Computed values

At the r²SCAN level, Ga2InPAs2 [P3m1] (+3% biaxial strain in the (0001) plane) shows a calculated smallest direct gap of 0.415 eV.